crystal	symmetry	case	functional	remark	result
CdInSbTe	R3m, rhombohedral	-	DFT (r2SCAN)	-	ε∞ (r2SCAN) 11.25
Cu4MgSc3	R-3m, rhombohedral	-	DFT (r2SCAN)	-	formation enthalpy -0.23 eV atom⁻¹
Hg24Se32TaZn7	I-42m, tetragonal	-	r2SCAN+rVV10	the magnetic order is undecided	magnetic moment per atom 0.00 μB per atom
Mn2NbS6	C2/m, monoclinic	-	DFT (r2SCAN)	-	calculated band gap 0.00 eV
Fe7Ge	I4/mmm	(114) surface	DFT (r2SCAN)	-	workfunction 4.74 eV
C4Ta3Ti	Pm-3m, cubic	point defect V_{C} (q = 0), C-rich	DFT (r2SCAN)	-	defect formation enthalpy ΔHf 0.75 eV
BaCu2O2	I41/amd, tetragonal	-	DFT (r2SCAN)	no self-trapped carrier was found	EST (electron) 0.00 eV
orthorhombic perovskite InNdO3	-	-	DFT (r2SCAN)	-	formation enthalpy -2.77 eV atom⁻¹
Cd3IrO6	R-3, rhombohedral	(21-34) surface	DFT (r2SCAN)	-	specific surface energy 0.99 J/m2
AsPd6Sr2	C2/m, monoclinic	-	DFT (r2SCAN)	-	bulk modulus B 101 GPa
GeSiV6	Pm-3, cubic	(111) surface	DFT (PBEsol)	-	workfunction 4.04 eV
In2MgN2	R-3m, rhombohedral	-	DFT (r2SCAN)	-	lowest energy change on exchanging the positions of two dissimilar atoms 1.05 eV